Simulation summary

Calculations on the band of the bend of SiH bonded to Ge and two Si (mixed with the bend of SiH bonded to three Si; the higher in wavenumber of 2 such; one mode per cell) at the reacting site after the step SiH2* → SiH* + H* (bridging neighbouring atoms of two dimers in one row (Si and Ge)) on otherwise bare Si(001)-2×1 (2.4 nm² supercell) with r2SCAN+rVV10 (remark: not checked against measurements; this method's intensities are noisy on Si and Ge, and weak ones by twofold or more; the product may have lower forms) yield a surface-normal component of the infrared intensity per cell of 0.1 km/mol. Calculations on the band of the Si-N stretch of NH2 bonded to Hf and Si (mixed with the motion of the slab's own bonds; 4 modes per cell) at the reacting site before the step N-HfCl3* + NH3 → N-HfCl2(NH2)* + HCl (earlier: HfCl4 binds at N-H and loses Cl as HCl) on β-Si3N4(0001) covered with NH2 (6.0 nm⁻²) and NH (6.0 nm⁻²) (1.5 nm² supercell) with DFT (PBEsol) (remark: not checked against measurements; rough, from few k-points) yield an IR intensity per cell summed over both in-plane directions of 900 km/mol. Calculations on the band of the bend of OH bonded to Si (mixed with the Si-O stretch of OH bonded to Si; motion of the slab's own bonds; 4 modes per cell) at the reacting site before the step O-H* + SiMe2(NMe2)2 → O-SiMe(NMe2)2* + CH4 on α-cristobalite SiO2(101) surface with 4.9 single silanol groups per nm² (1.6 nm² supercell) with DFT (PBEsol) (remark: not checked against measurements) yield a surface-normal component of the infrared intensity per cell of 85 km/mol. Calculations on the band of the Ge-H stretch of GeH bonded to three Ge (one mode per cell) at the reacting site before the step GeH3(g) + H* → GeH4(g) (at a surface Ge atom) on H-covered Ge(111) (1.2 nm² cell) with rev-vdW-DF2 (remark: not checked against measurements) yield a surface-normal component of the infrared intensity per cell of 24 km/mol. With DFT (PBEsol), we obtain for the band of the Al-O stretch of O bonded to two Al and Hf (mixed with the skeletal bend at Al bonded to six O; one mode per cell) at the reacting site after the step HfCl4 → HfCl3* + Cl* on (0001)-oriented α-Al2O3 with a bare surface (1.4 nm² supercell) (remark: not checked against measurements; the product may have lower forms; less sure, as it couples to atoms that were held; rough, from few k-points) an IR intensity per cell summed over both in-plane directions of 690 km/mol.